Calculated properties

Ti(N(CH3)2)2Cl2 adsorbed on Al-terminated γ-TiAl(110) precovered with 6.6 H per nm², surface cell area 1.37 nm² by rev-vdW-DF2 (remark: the layer rearranges into a lower form than its reference) => nearest-neighbour Ti_ads–Al_surf distance 2.81 Å, shortest adsorbate-surface Ti-Ti bond length 2.90 Å, nearest-neighbour N_ads–Al_surf distance 1.96 Å, nearest-neighbour Cl_ads–Al_surf distance 2.40 Å, r_max(Ti–N), adsorbate-internal bonds 2.26 Å, d_C–N of the adsorbed species 1.48 Å